Q: What does DFT-r2SCAN give for gold-197 Mössbauer spectra of Au2Pt in I4/mmm?
A: The quadrupole splitting (Au) is -0.16 mm/s, the field gradient Vzz (Au) is -1.47 ×10²¹ V/m² and the field gradient's asymmetry (Au) is 0.00.

Task: estimate the DFT-r2SCAN result for the 197Au Mössbauer spectrum of La4AuO7 in C2/m.
Answer: quadrupole splitting (Au) 4.85 mm/s, field gradient Vzz (Au) 45.6 ×10²¹ V/m² and field gradient's asymmetry (Au) 0.13